DFT results

SnSi8C (R3m), under uniaxial strain of -0.8% in the [11-20] direction; r2SCAN; density of states within about 0.2 eV of the Fermi energy 0.105 states/eV per atom; energy relative to the unstrained structure 0.388 meV atom⁻¹; σ (uniaxial, tension positive) -0.937 GPa
Sc4Fe (I4/m), under uniaxial strain of +3% in the [001] direction; TASK; density of states within about 0.2 eV of the Fermi energy 0.829 states/eV per atom
NbS2 (R-3m), -3% [11-20] uniaxial strain, lateral dimensions fixed; r2SCAN+rVV10; density of states within about 0.2 eV of the Fermi energy 0.551 states/eV per atom; Fermi velocity averaged over the Fermi surface 4.734 10⁵ m/s; energy relative to the unstrained structure 9.000 meV atom⁻¹; σ (uniaxial, tension positive) -5.048 GPa
Ga2B3N3P2 (I-4m2); LDA; density of states within about 0.2 eV of the Fermi energy 0.267 states/eV per atom
HfNi4Hg (F-43m); r2SCAN; density of states within about 0.2 eV of the Fermi energy 0.669 states/eV per atom; G_Hill 82.90 GPa; VRH Young's modulus 217.6 GPa; elastic stiffness c11 284.4 GPa; elastic stiffness c12 147.6 GPa; elastic stiffness c44 94.25 GPa
Sc2Ga3 (Immm), biaxially strained by +1% in the (100) plane; PBEsol; density of states within about 0.2 eV of the Fermi energy 0.731 states/eV per atom
Ta4Pd (I4/m); TM; density of states within about 0.2 eV of the Fermi energy 0.870 states/eV per atom
Pt7Co (Fm-3m); HISS; density of states within about 0.2 eV of the Fermi energy 0.424 states/eV per atom; spin polarization near the Fermi level -32.56 %; largest on-site spin moment 2.549 Bohr magnetons
HfZr2S2Te4 (Cm), biaxially strained by -2.4% in the (001) plane; rev-vdW-DF2; density of states within about 0.2 eV of the Fermi energy 0.300 states/eV per atom; energy relative to the unstrained structure 10.04 meV atom⁻¹; mean in-plane stress σ∥ (positive = tensile) -2.405 GPa
epsilon-Ti2N (P42/mnm), +3% shear strain between [110] and [001]; r2SCAN-L; density of states within about 0.2 eV of the Fermi energy 0.481 states/eV per atom
Ru3IrGa4 (R-3m); PBEsol; density of states within about 0.2 eV of the Fermi energy 0.715 states/eV per atom
Nb8Pb (I4/mmm); rMS-RPBEl; density of states within about 0.2 eV of the Fermi energy 1.125 states/eV per atom
Zr2Ti2MoC4 (Cm), (001) in-plane biaxial strain of -4.5%, no out-of-plane cell relaxation; PBEsol; density of states within about 0.2 eV of the Fermi energy 0.427 states/eV per atom; energy relative to the unstrained structure 94.46 meV atom⁻¹; mean in-plane stress σ∥ (positive = tensile) -30.37 GPa
Nb3Mn2Ag (P4/mmm); vdW-DF2; density of states within about 0.2 eV of the Fermi energy 0.671 states/eV per atom
Sc2PBi (P6_3/mmc); HSE06; density of states within about 0.2 eV of the Fermi energy 0.263 states/eV per atom; G_Hill 47.43 GPa; VRH Young's modulus 119.3 GPa; elastic stiffness c11 125.4 GPa; elastic stiffness c12 45.53 GPa; elastic stiffness c13 65.37 GPa
GeSn6C (Amm2); MS0; density of states within about 0.2 eV of the Fermi energy 0.282 states/eV per atom
V2WC2 (Cmc2_1); WC; density of states within about 0.2 eV of the Fermi energy 0.550 states/eV per atom
B20 MnSi, at 5 GPa; v2-sregTM; density of states within about 0.2 eV of the Fermi energy 0.462 states/eV per atom; spin polarization near the Fermi level -74.13 %; largest on-site spin moment 1.054 Bohr magnetons [observed: MnSi (cubic B20, P213) at ambient pressure: ordered moment = 0.4 μB (for Mn, helimagnetic ordered state)]
B2 RhIn, under uniaxial strain of +1.5% in the [111] direction; PBEsol; density of states within about 0.2 eV of the Fermi energy 0.612 states/eV per atom; Fermi velocity averaged over the Fermi surface 3.802 10⁵ m/s; energy relative to the unstrained structure 2.344 meV atom⁻¹; σ (uniaxial, tension positive) 3.048 GPa
CoNi2In (I-4m2); AM05; density of states within about 0.2 eV of the Fermi energy 1.403 states/eV per atom; Fermi velocity averaged over the Fermi surface 1.769 10⁵ m/s; spin polarization near the Fermi level -71.35 %; largest on-site spin moment 1.257 Bohr magnetons
Ag4CuAl3 (P2/m); optB86b-vdW; density of states within about 0.2 eV of the Fermi energy 0.266 states/eV per atom
PdIn5 (P4/mmm), +1.5% [110] uniaxial strain, lateral dimensions fixed; optB88-vdW; density of states within about 0.2 eV of the Fermi energy 0.378 states/eV per atom
HfWS2Se2 (P-3m1); rVV10; density of states within about 0.2 eV of the Fermi energy 0.293 states/eV per atom; G_Hill 29.47 GPa; VRH Young's modulus 71.72 GPa; elastic stiffness c11 131.9 GPa; elastic stiffness c12 19.61 GPa; elastic stiffness c13 15.45 GPa
Nb2CoCu (I4/mmm); r2SCAN+rVV10; density of states within about 0.2 eV of the Fermi energy 0.842 states/eV per atom